DFT results

SCAN run on TaNbW2 [P2/m] finished: near-Fermi-level density of states (DOS, window half-width ≈ 0.4 eV) = 0.660 states/eV per atom